With optB88-vdW, we obtain for Ta₃NbAsSb₃ (Cm) (remark: doubtful: it includes the strain energy of another functional's geometry) an energy of formation of -0.02 eV per atom.

Calculations on Rh₂Cu₃ (I4/mmm) with SOGGA yield an energy of formation of 0.12 eV per atom.

With vdW-DF3-opt1, we obtain for Na₂CdGeSeS₃ (Cm) an energy of formation of -0.83 eV per atom.

Calculations on Mg2CdZnTe4 (I-42m) with DFT (PBEsol) yield an energy of formation of -0.60 eV per atom.

Calculations on Rh₄CuAl₅ (P4/mmm) with HSE06 hybrid DFT (remark: doubtful: it includes the strain energy of another functional's geometry) yield an energy of formation of -1.14 eV per atom.

With MS0, we obtain for BaGa₂Po₄ (I422) (remark: doubtful: it includes the strain energy of another functional's geometry) an energy of formation of -0.54 eV per atom.

Calculations on In₅Al₂P₄As₃ (R3m) with PET-OMAD-S (machine-learned potential) yield an energy of formation of -0.26 eV per atom.

Calculations on LaPt₂Al₂ (I4/mmm) with DFT (PBEsol) yield an energy of formation of -1.09 eV per atom.

With PET-MAD-S 1.6 (machine-learned potential), we obtain for Pb₂MgSSe₂ (Imm2) an energy of formation of -0.92 eV per atom.

Calculations on K₂PtC₂ (P3̄m1) with HSE06 hybrid DFT yield an energy of formation of -0.16 eV per atom.

Calculations on Mg3ZnZr4Bi4 (I4mm) with rev-vdW-DF2 (remark: doubtful: it includes the strain energy of another functional's geometry) yield an energy of formation of -0.36 eV per atom.

Calculations on In₄P₂AsSb (I4̄) with DFT (PBEsol) yield an energy of formation of -0.15 eV per atom.

With rev-vdW-DF2, we obtain for Mg₄IrPtIn₂ (P6̄m2) an energy of formation of -0.42 eV per atom.

Calculations on CdIn2S4 (I4/m) with r2SCAN meta-GGA yield an energy of formation of -0.71 eV per atom.

Calculations on PdPtSn₂S₈ (P1̄) with DFT-LDA yield an energy of formation of -0.53 eV per atom.

Calculations on Ti₄Pt₄PbSi₃ (I4̄2m) with DFT (PBEsol) yield an energy of formation of -0.85 eV per atom.